Simulation summary

hydroxylated monoclinic HfO2(-111), with 2.3 terminal OH and 2.3 bridging OH per nm², O atom (bonded to Ru; one of 2 alike) of intact adsorbed RuO4, coverage 0.76 per nm²
functional: r²SCAN on r²SCAN+rVV10 geometries
Bader charge on O in the ground state: -0.52 e
CLS_max − CLS_min for O 1s over like atoms (initial state): 0.13 eV